First-principles data

When Co3Ir2Si5 (P4/mmm) is calculated with DFT-LDA (remark: doubtful: it includes the strain energy of another functional's geometry), the E_form is -0.47 eV per atom.